Calculated properties

formula	symmetry	case	theory	remark	⁸⁹Y isotropic hyperfine coupling constant [MHz]	⁸⁹Y uniaxial hyperfine constant (A∥ − a_iso)/2 [MHz]
cubic Y2O3	Ia-3	Al on Y's site next to Al on Y's site, charge +1, spin 1/2, on the Y site with 6 O at a mean 2.28 Å and the Y site with 6 O at a mean 2.28 Å, about C1 symmetry, nucleus: Y with 6 O at 2.24 to 2.34 Å, 3.83 Å from the atom with the most spin	PBEsol on HSE06 geometries	a lower, rearranged state exists; the isotropic part lacks core polarization	1.25	0.03